DFT results

compound, space group, theory, result
Re, P63/mmc, DFT-PBE, cell parameter a 2.775 angstrom; lattice parameter c 8.952 angstrom
MoCoNiCu, I-4m2, DFT-PBE, cell parameter a 3.591 angstrom; lattice parameter c 7.516 angstrom; crystallographic density D_x 9.496 g/cm^3; mean distance to the closest neighbouring atom 2.539 angstrom; smallest interatomic separation 2.539 angstrom